{"compound": "FePt2Cu2", "space_group": "C2/m", "method": "r2SCAN meta-GGA", "magnitude of m_s(Fe) with SOC [μ_B]": 3.34, "magnitude of m_s(Pt) with SOC [μ_B]": 0.24, "total spin magnetization with SOC [μB per formula unit]": 3.73}